compound & case & functional & remark & Hf 4f7/2 binding energy (referenced to the vacuum level of the adsorbate-free surface, calibrated to one measured line) [eV] \\
\hline
hydroxylated m-HfO$_2$(-111) termination (per nm²: 2.3 terminal OH, 2.3 μ-OH, 2.3 H$_2$O) & surface Hf atom (bonded to 6 O, and to O of the adsorbate; 2.0 Å below the adsorbate-free surface's top heavy atom) beside intact adsorbed Mo(CO)6, coverage 0.76 per nm² & HSE06 ΔSCF on r2SCAN+rVV10 geometries & its lab check passed, but had no case like this; its calibration, in a metal, may not carry over; less sure for a transition metal in a compound & 21.17 \\